Computed values

When interstitial oxygen near the 4H-SiC(11-20)/SiO2 interface (0.6 Å from interface 1 in a-SiO2, bonded to 2 Si for q = +2 and to 2 Si for q = -2) is calculated with TASK (remark: one site in one model; its rebonding leaves an atom further out short of a bond; the defect moves or rebonds away from this site; not converged with the cell's size; its depth differs with its charge; the same calculation in HSE06 missed its lab check), the Hubbard U of the defect level, U_eff, with q = -1 as the middle charge state is -0.57 eV.